compound & space group & method & modulus of elasticity in shear [GPa] & modulus of elasticity [GPa] \\
\hline
Li2GeIrO6 & R3 & r²SCAN & 37 & 98 \\
La$_{4}$MoO$_{14}$W$_{3}$ & C2/m & r2SCAN+U & 81 & 213 \\
O$_{4}$ScV & P2$_{1}$ & r²SCAN & 69 & 179 \\
IrMn & P4/mmm & GGA-PBEsol & 191.6 & 465 \\
C$_{3}$Mn$_{2}$V$_{2}$ & R$\bar{3}$m & r²SCAN & 151 & 372 \\
BNb$_{2}$ & I4/mcm & r²SCAN & 156 & 381 \\
GeMn$_{2}$ & P6$_{3}$/mmc & r²SCAN & 45 & 115 \\
AlMo2(BO3)3 & P321 & r2SCAN+U & 98 & 253 \\